Simulation summary

| Compound | Symmetry | Theory | Volume [Å³ per atom] |
|---|---|---|---|
| rhombohedral ordered CdS₀.₈Se₀.₂ | R3m | Stillinger-Weber (force field) | 25.4 |
| rhombohedral NaYIn₂Cl₆ | R3 | LDA | 26.6 |